## SnPb3Te4 (R3m, #160)
PET-OMAD-S (machine-learned potential) results
energy of formation: -0.35 eV per atom

## Cd2Zn2TeSe2S (R3m), 2 + 2 superlattice
SevenNet-l3i5+D3(BJ) (machine-learned potential) results
energy of formation: -0.55 eV per atom